{"formula": "an O vacancy with 2 N in place of 2 O beside it near the interface of amorphous Al2O3 on β-Ga2O3(-201)", "case": "1.1 Å into the amorphous Al2O3 from interface 1", "xc": "HISS", "remark": "one site in one model; one charge is only metastable; the same calculation in HSE06 missed its lab check", "transition level above valence band of β-Ga2O3 (-1/-2) [eV]": 5.48}
{"formula": "V_O + Cl near the interface of amorphous SiO2 on beta-Ga2O3(-201)", "case": "β-Ga2O3, d = 1.0 Å from interface 1", "xc": "TASK", "remark": "one site in one model; the same calculation in HSE06 missed its lab check", "transition level above valence band of β-Ga2O3 (+1/0) [eV]": 3.52}